First-principles data

[PBEsol] GeO2 in Ama2, P substituting for O (site 2 of 3), 1 in 24: total magnetization of the cell = 1 μ_B, max. atomic spin moment ms = 0.472 μ_B
[PBEsol] Ir2PtGe4 in C2/m: heat of formation = -0.33 eV/atom
[PBEsol] MoPd2 in I4/mmm, neutral Pd-site vacancy (VPd), Pd-rich case, periodic cell with 27 atoms: E_f = 2.35 eV
[PET-OMat-S (machine-learned potential)] ScHf5C6 in C2/m: Hill shear modulus = 142.2 GPa, modulus of elasticity (Hill average) = 351.4 GPa, Poisson's ratio νH in the Hill approximation = 0.236, vL (polycrystal) = 6.077 km/s, transverse acoustic velocity vT in polycrystalline form = 3.574 km/s, Debye temperature ΘD from the average sound velocity = 507.5 K
[r2SCAN] Ba2CuO3 in Immm, Hf substituting for Cu, 1 in 5: electronic density of states near the Fermi level (within about 0.4 eV) = 0.100 states/eV per atom
[PBEsol] Ba2IrCuO6 in I4/m, neutral Ba-site vacancy (VBa), 30-atom cell, chemical potentials of the pure elements (remark: not the ground state; doubtful): E_f = 7.00 eV
[HSE12] Ba3Pd2Ga2 in Immm, (100) surface, 10.9 Å film: electronic density of states near the Fermi level (within about 0.2 eV) = 0.483 states/eV per atom
[PBEsol] SrSiV2O8 in P-3: elastic stiffness constant C33 = 115.9 GPa, elastic stiffness constant C44 = 36.78 GPa, Poisson's ratio νH in the Hill approximation = 0.275, vL (polycrystal) = 6.096 km/s, transverse acoustic velocity vT in polycrystalline form = 3.396 km/s, Debye temperature ΘD from the average sound velocity = 475.7 K